Simulation summary

Calculations on La₂Y₂Lu₂O₉ (space group #156) with DFT (PBE) yield a formation energy of -3.40 eV per atom.